[BEEF-vdW] Co8LiZn3Ge4 in I4/mmm (remark: doubtful: it includes the strain energy of another functional's geometry): E_mix (ref. Co2ZnGe and Co2LiGe, both P4/mmm) = -25.20 meV atom⁻¹
[HSEsol] Co4LiZnGe2 in P4/mmm (remark: doubtful: it includes the strain energy of another functional's geometry): E_mix (ref. Co2ZnGe and Co2LiGe, both P4/mmm) = -57.86 meV atom⁻¹